Simulation summary

amorphous InGaZnO4 of low density (5.24 g/cm³), O atom (bonded to 2 In and 1 Zn; 3.88 Å from the defect) at interstitial H (charge -1; as a hydroxyl; nearest metals In at 2.6 Å, In at 2.6 Å, Ga at 2.7 Å, Ga at 2.8 Å and In at 2.8 Å)
functional: DFT-r2SCAN
remark: such values missed their lab check; a learned potential made the glass; metals trap two of the electrons, and in HSE06 such forms are almost never as stable as charge +1
¹⁷O quadrupole coupling constant (C_Q): 4.23 MHz
EFG asymmetry parameter η: 0.72